Q: What does r²SCAN+rVV10 give for YSc5WO12 [P1]?
A: The Sc6WO12–Y6WO12 mixing energy (R-3 endmembers as reference) is 7.933 meV/atom.